Simulation summary

When a surface Hf atom (bonded to 4 O and 2 F, and to O of the adsorbate; 1.0 Å below the adsorbate-free surface's top heavy atom) beside intact adsorbed iPrOH on F-terminated monoclinic HfO$_2$(001) (7.6 bridging F/nm²) (adsorption density 0.95 nm⁻²) is calculated with HSE06 ΔSCF on r2SCAN+rVV10 geometries (remark: its lab check passed, but had no case like this; one of several forms of this termination; the surface is metastable, as it has a lower form; less sure for a transition metal in a compound), the XPS chemical shift of Hf 4f7/2 from the substrate component is 0.14 eV.